DFT results

## rhombohedral TlTaO$_{3}$ [R3m]
r²SCAN+rVV10 results
mean atomic volume: 13.3 A^3/atom